a parallel bilayer of GaSe-type GaTe sliding from AbbA BccB to AbbA CaaC stacking, sites lettered from the bottom, anions in capitals | rev-vdW-DF2 (remark: not checked against measurements; sensitive to the choice of valence shells) | shear domain wall energy (Frenkel-Kontorova model): 0.702 eV/nm | formation energy of a tensile domain wall within the FK model: 1.123 eV/nm | tensile domain wall width (Frenkel-Kontorova model): 6.12 nm
amorphous In-Ga-Zn oxide (In:Ga:Zn = 2:1:3), O atom (bonded to 2 In and 1 Zn at 1.88 to 2.09 Å), defect-free, quenched sample 7 | HSE06 on r²SCAN geometries (remark: such values missed their lab check; a learned potential made the glass) | ¹⁷O NMR quadrupolar coupling parameter C_Q: 4.59 MHz
the reaction SiH3Cl* → SiH3* + Cl* on Si-terminated tetragonal WSi2(112) precovered with 9.6 CO per nm², 1.24 nm² cell | rev-vdW-DF2 (remark: this method missed its lab check on clean surfaces' barriers; the layer has a lower arrangement that the search missed; the surface itself rearranges; counts from the reactant's rearranged layer; the top may be too high, as its layer is in a higher form than the reactant's; the search may have missed a lower arrangement of the layer; may include a further rebuilding of the surface; the layer is metastable; it binds differently on the clean surface) | coverage-induced shift of the transition-state energy from its clean-surface value, both relative to the gas phase: 1.12 eV
a single Zn adatom at a close-packed step of Al(100) | RPBE (remark: the same calculation in r2SCAN+rVV10 missed its lab check on metal adatoms) | adsorption energy at the base of the step, with respect to an isolated atom (negative means binding): -0.766 eV